Computed values

Q: What does HSE06//r2SCAN+rVV10 give for the removal of one surface atom as H2O(g) on fluorinated HfO2(-111) (monoclinic, rearranged, with F) + 3.1 adsorbed HF per nm² (1.31 nm² supercell) (remark: not checked against measurements; a rebuilt layer, which a real surface needn't reach; an upper bound)?
A: The removal energy (at the easiest site found, with any ligands taken from the surface) is 1.03 eV.

Q: What does r2SCAN+rVV10 give for 2D SiGeSe2 (SnS prototype), top Si+Se, bottom Ge+Se (in a form with the cell's two metals shifted opposite ways, on the polar form's lattice) (remark: not checked against measurements; the gap closes away from the polar form, so it's sensitive to the k-mesh)?
A: The energy relative to the polar form is 290.58 meV per 4-atom cell.

Q: What does HSE06 hybrid DFT give for Nb on Zr's site next to Si on Zr's site in monoclinic ZrO2 (P21/c) (charge 0, spin 1/2, about C1 symmetry, nucleus: Zr with 7 O at 2.03 to 2.36 Å, 3.5 Å from the atom with the most spin) (remark: hardly checked against measurements for such a metal; the isotropic part is numerically unsure by about 3 MHz; the isotropic part lacks core polarization)?
A: The isotropic ⁹¹Zr hyperfine coupling a is -5.95 MHz.

Q: What does TASK on r2SCAN+rVV10 geometries give for a ferroelectric Pca2_1 Hf0.5Zr0.5O2(001) film sandwiched between W(110) electrodes under short-circuit conditions (8 cation planes thick, ordered alloy, bcc W strained to fit the film, abrupt single-domain model, polarization counted from cubic fluorite, with Mo in place of all the outermost cations and 1 O added for each outermost cation at its top interface, at the bottom electrode) (remark: the same calculation in r2SCAN+rVV10 missed its lab check; sensitive to spin; includes any change in the interface's bonding)?
A: The change in the electron barrier on polarization switching (pointing away from the electrode minus toward it) is -0.50 eV.

Q: What does PBE0-D3(BJ)/SMD//B3LYP-D4 give for aqueous-phase scission of the aluminum–nitrogen bond in Al(OH)2(H2O)-NH2 (a molecular model for AlN) by HCl (3 more waters included explicitly, 1 mol dm⁻³ etchant with its components already associated, metal first takes up the new ligand) (remark: this method missed its lab check; includes the metal's uptake of water; the metal may hold too few waters)?
A: The Gibbs energy of the reactant complex relative to the separated reactants (25 °C) is -20.0 kJ/mol, the Gibbs energy of the first transition state relative to the separated reactants (Al-Cl forms and H transfer, 25 °C) is -1.2 kJ/mol, the Gibbs energy of the intermediate relative to the separated reactants (with the bond whole and a new group other than water on the metal, 25 °C) is -11.0 kJ/mol, the Gibbs energy of the second transition state relative to the separated reactants (Al-N breaks, 25 °C) is 21.1 kJ/mol and the Gibbs energy of the product complex relative to the separated reactants (25 °C) is -33.5 kJ/mol.

Q: What does optB88-vdW//rev-vdW-DF2 give for the bond-breaking step CH3OH* → CH2OH* + H* on oxygen-precovered ruthenium (10-15), 8.9 O nm⁻² (supercell area of 1.35 nm²) (remark: not checked against measurements; the search may have missed a lower arrangement of the layer)?
A: The reaction energy (each species adsorbed separately) is 0.63 eV.

Task: estimate the r2SCAN meta-GGA result for B replacing Ga complexed with As replacing N (B_Ga–As_N) in GaN (gallium mononitride) (charge +1, Cs symmetry, local vibrational mode: the 7th highest of 7, in a phonon gap) (remark: its lab check passed, but had no case like this).
Answer: isotope shift of the harmonic wavenumber (¹⁰B in place of ¹¹B at the defect's B) 3.8 cm-1 and isotope shift of the harmonic wavenumber (¹⁵N in place of ¹⁴N at an N 1.58 Å from the defect's B) -3.7 cm-1

Task: estimate the rev-vdW-DF2//r2SCAN+rVV10 result for the reaction Cd* + 2 F* + Zn(C2H5)2(g) → Cd vacancy + CdF(C2H5)(g) + ZnF(C2H5)(g) at a top Cd atom (originally bonded to 7 F) on CdF2(111) (1.50 nm² cell) (remark: r2SCAN+rVV10 missed its lab check on which materials etch).
Answer: overall reaction energy per atom removed 2.96 eV

Q: What does r2SCAN meta-GGA give for interstitial Ti at the perfect screw dislocation in Ge (Fd-3m) (Burgers vector 1/2⟨110⟩, line along ⟨110⟩, core structure: glide set, reconstructed with a double period, one defect per 16.1 Å of line)?
A: The distance from Ti to its nearest atom (at the core, charge -1) is 2.43 Å, the Löwdin charge of Ti (at the core, charge -1) is 0.80 e, the Hirshfeld moment of Ti (at the core, charge -1) is 0.41 μB, the distance of its best site from the core's centre (charge -1) is 3.5 Å and the excess Voronoi volume of its best site in the clean core (charge -1) is 1.8 %.

Q: What does HSE06 ΔSCF give for an N atom (bonded to 3 Si at 1.76 to 1.82 Å; 3.6 Å from the defect's centre; 0.3 Å into the amorphous Si3N4 from the interface) at an N vacancy with added H (charge 0; 0.3 Å into the amorphous Si3N4 from the interface) in a stack of Si3N4/Si(001) stack (remark: atoms' shifts narrowly missed their lab check; one small model of the interface; atoms move off their sites)?
A: The core-level N 1s binding-energy shift (relative to the same atom without the defect) is 0.00 eV.

Task: estimate the HSE06 hybrid DFT result for oxygen interstitial close to the amorphous HfO2/amorphous SiO2 interface (5.0 Å into the amorphous SiO2 from interface 1, bonded to 1 O + 1 Si at charge 0, bonded to 2 Si at charge -2, Fermi level at the VBM of amorphous HfO2, against O2 molecules) (remark: one site in one model; not checked against measurements).
Answer: formation energy (charge 0) 1.28 eV, formation energy (charge -1) 4.82 eV and formation energy (charge -2) 8.32 eV

Q: What does LAK ΔSCF on r2SCAN geometries give for an Al atom (bonded to 5 O at 1.79 to 2.04 Å; 4.8 Å into the amorphous Al2O3 from the electrode's outer plane) in a stack of Mo(110)/a-Al2O3/Mo(110) (remark: atoms' shifts narrowly missed their lab check; one small model of the interface; the stack has a lower, rebuilt form; the shift's zero is unsure by a few tenths of an eV; the frozen core made Al's shifts 12% off in test molecules)?
A: The core-level Al 2p binding-energy shift (relative to the mean line 3 to 5.5 Å from the metal in the amorphous Al2O3) is -0.05 eV.

Q: What does RPBE-D3//r2SCAN+rVV10 give for RuCp2 adsorbed on bare β-Si3N4(0001) (adsorbed as the whole molecule, 0.67 per square nanometre) (remark: not checked against measurements; partly dissociated, with a bond stretched by over 18%; the surface is metastable, as it has a lower form)?
A: The adsorption energy (negative if bound) is -3.06 eV.

Task: estimate the LAK on r2SCAN geometries result for an In atom (bonded to 5 O; 2.69 Å from the defect) at interstitial H (charge -1; as a hydroxyl; nearest metals Zn at 2.6 Å, In at 2.7 Å, In at 3.0 Å, In at 3.1 Å and In at 3.1 Å) in amorphous indium gallium zinc oxide with an atomic ratio of In:Ga:Zn = 2:1:1 (remark: such values missed their lab check, which had only other elements; a learned potential made the glass; metals trap two of the electrons, and in HSE06 such forms are almost never as stable as charge +1; includes a lasting rearrangement of the glass; the sign means little, as η is near 1).
Answer: quadrupole coupling C_Q of ¹¹⁵In -205 MHz

Q: What does PBE0-D3(BJ)//ωB97X-D3(BJ) give for the reactant complex of the gas-phase silylation ScCp2Cl + Si2H6 → Sc(SiH3)Cp2 + SiH3Cl (multiplicity = 1) (remark: not checked against measurements)?
A: The enthalpy at 298 K relative to the separated reactants is -31.3 kJ/mol.

Q: What does harmonic transition-state theory on r2SCAN+rVV10//rev-vdW-DF2 give for Rh(CH2CHCH2)3* → Rh(CH2CHCH2)2(CH2CHCH)* + H* on Rh(111) with 5.1 × 10¹⁴ H atoms/cm² present beforehand (supercell area of 1.57 nm²) (remark: the same calculation in rev-vdW-DF2 missed its lab check on clean surfaces' barriers; the barrier may be far too high, as the path may not begin at the reactant's lowest pose; the barrier may be too low, as DFT didn't follow the whole path; the slab's lower magnetic state isn't used; may be too fast, as any rise to the separated fragments isn't counted)?
A: The log10 of the forward rate constant in s⁻¹ (200 °C) is 0.7, the log10 of the forward rate constant in s⁻¹ (300 °C) is 3.0 and the log10 of the forward rate constant in s⁻¹ (400 °C) is 4.6.